First-principles data

MgCdO2 (space group R3m), at 2 GPa | SOGGA (remark: doubtful) | static dielectric constant ε_0 8.7
Pb3Bi2S6 (space group R-3m, no. 166), in the unit cell of Pb3Bi2Se6 | LDA | calculated VBM–CBM gap 0.41 eV
MgZnHfTiN4 (space group P2/m), +2.4% biaxial strain in the (001) plane | r2SCAN | energy difference ΔE with respect to the unstrained lattice 17.11 meV atom⁻¹ | direction-averaged in-plane stress σ_ip (positive for tension) 10.44 GPa
TiVMo2O6 (space group R3, no. 146), +3.6% biaxial strain in (0001), no Poisson relaxation | r2SCAN (remark: doubtful: the cells may be in different spin or electronic states, so their differences needn't come from the stated change) | average DOS within approximately ±0.2 eV of the Fermi level 0.291 states/eV per atom | spin polarization near the Fermi level 45.51 % | max. atomic spin moment m_s 1.611 μ_B | energy difference ΔE with respect to the unstrained lattice 85.79 meV atom⁻¹ | direction-averaged in-plane stress σ_ip (positive for tension) 12.32 GPa